Calculated properties

- ordered WSnSe3.5Te0.5 [P3m1]: vdW-DF-C09 D(E) averaged from about 0.4 eV below to about 0.4 eV above E_F 0.282 states/eV per atom
- Mo2Pt4NiSi5 [Pm], ε_[001] = +2%, uniaxial: DFT-r2SCAN D(E) averaged from about 0.4 eV below to about 0.4 eV above E_F 0.421 states/eV per atom, strain energy per atom 3.351 meV atom⁻¹, uniaxial stress (+ tensile, − compressive) 3.769 GPa